First-principles data

amorphous Si₃N₄, surface groups: 4.3 NH₂/nm² + 4.3 NH/nm², tetrakis(dimethylamido)hafnium adsorbed on a full inhibitor layer of methanesulfonic acid (bound by MeSO3H + NH2* → CH3SO3* + NH3; 3.4 per nm²), less one molecule per cell,, 1.16 nm² cell | optB88-vdW//r²SCAN+rVV10 (remark: not checked against measurements; one patch of a glass that a learned potential made; the slab has a lower form) | molecular adsorption energy (negative if bound): -1.21 eV
model SiOCH: methylated a-SiO₂, 2.8 Si-CH₃ nm⁻², 1.4 OH nm⁻², bis(2,4-dimethylpentadienyl)ruthenium adsorbed on a full inhibitor layer of bis(dimethylamino)dimethylsilane (bound by SiMe2(NMe2)2 + H* → SiC4H12N* + C2H7N; 0.7 per nm²), 1.45 nm² cell | optB88-vdW//r²SCAN+rVV10 (remark: not checked against measurements; one patch of a glass that a learned potential made; the slab may have a lower form) | molecular adsorption energy (negative if bound): -0.99 eV